Calculated properties

At the r2SCAN+rVV10 level, arsenic(II) sulfide (space group Ccc2) shows a density ρ of 3.73 g/cc and a cohesive energy of 3.12 eV atom⁻¹. In experiments on AsS (realgar, P21/c), the density is 3.56 g/cm³.

According to r²SCAN, Ca3Ti2O7 (space group Cmc21) has a density ρ of 3.81 g/cc, an energy above the convex hull of competing phases of 11 meV per atom and a cohesive energy of 6.36 eV atom⁻¹. As measured, Ca3Ti2O7 (Cmc21) has a density of 3.75 g/cm³ (annealed at 1200 C).

At the r²SCAN level, LiBa₂AgH₆ (space group P4/mmm) shows a density ρ of 4.89 g/cc, an energy above the convex hull of competing phases of 26 meV per atom and a cohesive energy of 2.73 eV atom⁻¹.

According to GGA-PBEsol, Ba₄Mo₅O₁₅ (space group P4/m) has a density ρ of 6.74 g/cc and a density of states at the Fermi energy of 0.34 per eV per atom.